- hydroxylated α-cristobalite SiO₂(101) (single silanols, 4.9 OH/nm²), those unreacted O-H bonds that were held in place (4 per cell) around the step O-H* + Mo(NtBu)2(NMe2)2 → O-Mo(NtBu)2(NMe2)* + HNMe2, 1.6 nm² per periodic cell: finite-field PBEsol (remark: not checked against measurements; the product may have lower forms; each bond is taken as a local mode) total stretching-mode intensity I_IR after the reaction step (surface-normal field) 13 km/mol
- MgO(111) bearing 13.1 bridging OH per nm², those unreacted O-H bonds that were held in place (6 per cell) around the step O-H* + HfCl4 → O-HfCl3* + HCl, 0.9 nm² per periodic cell: finite-field PBEsol (remark: not checked against measurements; the product may have lower forms; each bond is taken as a local mode) total stretching-mode intensity I_IR after the reaction step (surface-normal field) 51 km/mol
- H-covered Si(001)-2×1, those unreacted Si-H bonds that were held in place (14 per cell) around the step BH3(g) + H* → BH2* + H2(g) (at a surface Si atom), 2.4 nm² cell: finite-field PBEsol (remark: not checked against measurements; other bonds also changed, which the equation doesn't show; the product may have lower forms; each bond is taken as a local mode) total stretching-mode intensity I_IR after the reaction step (surface-normal field) 164 km/mol
- otherwise H-covered 3C-SiC(001) (2 × 1), those unreacted Si-H bonds that were held in place (13 per cell) around the step C2H2(g) → C2H2* (at the two atoms of one dimer (bare Si and bare Si)), 1.5 nm² per periodic cell: finite-field PBEsol (remark: not checked against measurements; each bond is taken as a local mode) integrated molar absorption coefficient summed over their IR stretching bands (before the step, field normal to the surface) 124 km/mol
- hydroxylated wurtzite ZnO(0001), with 5.6 bridging OH per nm², those unreacted O-H bonds that were held in place (3 per cell) around the step O-H* + MoO2Cl2 → O-MoO2Cl* + HCl, 1.1 nm² cell: finite-field PBEsol (remark: not checked against measurements; the slab has an unscreened polarization field; the product may have lower forms; each bond is taken as a local mode) total stretching-mode intensity I_IR after the reaction step (surface-normal field) 24 km/mol
- (0001) surface of β-Si₃N₄ bearing 6.0 NH₂ and 6.0 NH per square nanometer, those unreacted N-H bonds that were held in place (23 per cell) around the step N-H* + B2H6 → N-B2H5* + H2, 1.5 nm² per periodic cell: finite-field PBEsol (remark: not checked against measurements; the product may have lower forms; each bond is taken as a local mode) total stretching-mode intensity I_IR after the reaction step (surface-normal field) 190 km/mol
- hydroxyl-terminated α-Al₂O₃(0001) (15.3 μ-OH/nm²), those unreacted O-H bonds that were held in place (17 per cell) around the step O-HfCl3* + H2O → O-HfCl2(OH)* + HCl (earlier: HfCl4 binds at O-H and loses Cl as HCl), 1.4 nm² per periodic cell: finite-field PBEsol (remark: not checked against measurements; the product may have lower forms; each bond is taken as a local mode) total stretching-mode intensity I_IR after the reaction step (surface-normal field) 289 km/mol